Calculations on LaRuGa4 in Pmma with r2SCAN yield a bare Drude plasma energy of 3.52 eV, a lowest of the three principal unscreened plasma energies of 3.14 eV, a lowest volume plasmon energy E_p of 14.10 eV, an absorptance averaged over the solar spectrum in the opaque limit of 46 %, a visible light transmittance of a 10 nm film of 19 % and a width of the hyperbolic frequency range of 0.00 eV.